Hg substituting for Ga (site 1 of 3) in Y2RhNi3Ga4 (C222) (1 in 12) was studied in r²SCAN, where its density of states within about 0.4 eV of the Fermi level equals 0.584 states/eV per atom.
SrIrRhO6 (P312) was studied in TPSS, where its density of states within about 0.4 eV of the Fermi level equals 0.608 states/eV per atom, its spin polarisation near the Fermi level equals 13.59 % and its largest spin moment on one atom equals 0.820 μB.
Within vdW-DF-cx, substitutional antimony on the tellurium site in platinum telluride PtTe2 (#164) (site fraction 1/18) is found to have a density of states within about 0.4 eV of the Fermi level of 0.370 states/eV per atom.
Substitutional cobalt on the nickel site in iron nickel nitride Fe3NiN (#221) (site fraction 1/8) was studied in GGA-PBEsol, where its density of states within about 0.4 eV of the Fermi level equals 1.115 states/eV per atom, its spin polarisation near the Fermi level equals -39.93 %, its net spin moment of the cell equals 58.57 μB and its largest spin moment on one atom equals 2.050 μB.
the strontium magnesium copper arsenide Sr2MgCu3As4 (#21) was studied in r²SCAN+rVV10, where its density of states within about 0.4 eV of the Fermi level equals 0.143 states/eV per atom.
P substituting for Se (next to 1 Ga and 3 Ni) in Ni5GaSe8 (I-4m2) (1 in 16) was studied in r²SCAN, where its density of states within about 0.4 eV of the Fermi level equals 0.588 states/eV per atom.
Mo substituting for Hf (next to 6 Hf and 8 Mn) in Hf3Mn2Ir (P4/mmm) (8.33% Mo) was studied in SCAN+rVV10, where its density of states within about 0.4 eV of the Fermi level equals 0.528 states/eV per atom, its net spin moment of the cell equals 0.000 μB and its largest spin moment on one atom equals 0.000 μB.
intermetallic TaNb3W5 (#44) was studied in HSE, where its density of states within about 0.4 eV of the Fermi level equals 0.555 states/eV per atom and its energy of mixing from Nb4W5 and Ta4W5 in the I4/mmm structure equals 0.170 meV/atom.
A neutral zinc monovacancy (6-fold site) in intermetallic MgCu6Zn6 (#191) (39 atoms per supercell) was studied in vdW-DF3-opt1, where its density of states within about 0.4 eV of the Fermi level equals 0.298 states/eV per atom.
Within LDA, neutral antisite gold on the copper sublattice in intermetallic LaAuCu4 (#216) (24 atoms per supercell) is found to have a density of states within about 0.4 eV of the Fermi level of 0.448 states/eV per atom.
Within SOGGA, orthorhombic PtSi (#62) is found to have a density of states within about 0.4 eV of the Fermi level of 0.245 states/eV per atom.
Within OFR2, a neutral Ni vacancy in Zr2RhNiCu2In2 (P-4m2) (32-atom cell) is found to have a density of states within about 0.4 eV of the Fermi level of 0.582 states/eV per atom.
Within r²SCAN+SOC, substitutional tungsten on the hafnium site (13-fold site) in intermetallic Hf3TaRu2 (#123) (site fraction 1/12) is found to have a density of states within about 0.4 eV of the Fermi level of 0.568 states/eV per atom.
A neutral V-on-Nb antisite (site 2 of 2) in Nb2WVS8 (Pmm2) (24-atom cell) was studied in HSE06+D3(BJ) (remark: doubtful: the cells may be in different spin or electronic states, so their differences needn't come from the stated change), where its density of states within about 0.4 eV of the Fermi level equals 0.133 states/eV per atom and its net spin moment of the cell equals 5.637 μB.
Within BEEF-vdW, the zirconium selenide ZrSe (#194) is found to have a density of states within about 0.4 eV of the Fermi level of 0.409 states/eV per atom.
Magnéli phase Ti5O9 was studied in GGA-PBEsol, where its density of states within about 0.4 eV of the Fermi level equals 0.527 states/eV per atom, its spin polarisation near the Fermi level equals 19.55 % and its largest spin moment on one atom equals 0.309 μB.
Within LDA, substitutional germanium on the aluminum site (12-fold site) in intermetallic Mn2CoAl3 (#123) (site fraction 1/12) is found to have a density of states within about 0.4 eV of the Fermi level of 0.526 states/eV per atom, a spin polarisation near the Fermi level of -29.99 %, a net spin moment of the cell of 18.26 μB and a largest spin moment on one atom of 2.423 μB.
Neutral antisite cobalt on the lanthanum sublattice in intermetallic LaCo (#194) (32 atoms per supercell) was studied in GGA-PBEsol, where its density of states within about 0.4 eV of the Fermi level equals 0.919 states/eV per atom, its spin polarisation near the Fermi level equals -10.85 % and its largest spin moment on one atom equals 1.504 μB.
Ti substituting for Y in YTaN2 (Pnma) (1 in 8) was studied in r²SCAN+D3(BJ), where its density of states within about 0.4 eV of the Fermi level equals 0.223 states/eV per atom.
Within mBEEF, P substituting for Se in La4PtSeS2 (P2/m) (1 in 4) is found to have a density of states within about 0.4 eV of the Fermi level of 0.708 states/eV per atom.
Within r²SCAN+rVV10, substitutional strontium on the lanthanum site in intermetallic LaCoIn5 (#123) (site fraction 1/4) is found to have a density of states within about 0.4 eV of the Fermi level of 0.415 states/eV per atom.
Sc2HfZr4Ti (P4/mmm) was studied in BEEF-vdW, where its density of states within about 0.4 eV of the Fermi level equals 1.525 states/eV per atom.
Within PBEsol+SOC, Gd substituting for Hf in rock-salt HfN (Fm-3m) (1 in 16) is found to have a density of states within about 0.4 eV of the Fermi level of 0.293 states/eV per atom, a net spin moment of the cell of 6.643 μB, a largest spin moment on one atom of 6.625 μB and a largest orbital moment on one atom, in size of 0.040 μB.
the yttrium gallium tin germanide Y2GaSnGe (#8) was studied in HSE, where its density of states within about 0.4 eV of the Fermi level equals 0.404 states/eV per atom and its energy of mixing from Y2GaGe2 and Y2GaSn2 in the Immm structure equals 20.91 meV/atom.